DFT results

## Nb2Se3 (P21/m)
DFT (r2SCAN) results
√⟨v_F²⟩: 2.50 10⁵ m/s
a-axis plasma frequency: 1.26 eV
plasma frequency along the b axis: 2.30 eV
c-axis plasma energy ħω_p: 1.36 eV

## Y4Ti3SnO14 (R-3m)
DD-r2SCANH with spin-orbit coupling results
calculated electronic band gap: 5.4 eV

## K4LiNb5O15 (Pm)
r2SCANh results
calculated electronic band gap: 3.2 eV

## Mg2Zn3SeS4 (I-4m2)
DFT (r2SCAN) results
κ_lat along the a axis at 300 K from the phonon Boltzmann equation in r2SCAN: 15.58 W/m-K
BTE-calculated b-direction phonon thermal conductivity κph at 300 K in r2SCAN: 15.58 W/m-K
lattice contribution to the c-axis thermal conductivity at 300 K from Boltzmann transport theory at the r2SCAN level: 8.68 W/m-K
thermal-conductivity-weighted median phonon mean free path at 300 K from r2SCAN BTE calculations: 109.0 nm
κL (avg., isotopically pure, 300 K, r2SCAN-BTE): 13.95 W/m-K
four-phonon scattering rate of heat-carrying phonons normalized to their total rate at 300 K (Boltzmann equation, r2SCAN functional): 12.7 %